Computed values

- Ag3Sb (Pmm2), +1% [001] uniaxial strain: optB88-vdW density of states within about 0.2 eV of the Fermi level 0.312 states/eV per atom, mean Fermi velocity 8.877 10⁵ m/s, energy relative to the unstrained cell 0.359 meV/atom, uniaxial stress, positive in tension 0.322 GPa
- Ge3Pb2C3 (P3m1): PBEsol density of states within about 0.2 eV of the Fermi level 0.201 states/eV per atom
- MoSiC2 (R3m): RPBE density of states within about 0.2 eV of the Fermi level 0.405 states/eV per atom, mean Fermi velocity 2.982 10⁵ m/s
- In3AlP3As (Amm2), at 3 GPa: r2SCAN density of states within about 0.2 eV of the Fermi level 0.461 states/eV per atom
- Au (Fm-3m), at 8 GPa: PBE density of states within about 0.2 eV of the Fermi level 0.281 states/eV per atom, mean Fermi velocity 13.53 10⁵ m/s
- rock-salt ScN: PBE density of states within about 0.2 eV of the Fermi level 0.020 states/eV per atom
- WSe3 (P4/nmm): PBE (remark: doubtful) density of states within about 0.2 eV of the Fermi level 0.305 states/eV per atom
- GaGe2SbTe5 (P3m1), ε_biax = +0.75% in the (0001) plane: PBE (remark: doubtful) density of states within about 0.2 eV of the Fermi level 0.258 states/eV per atom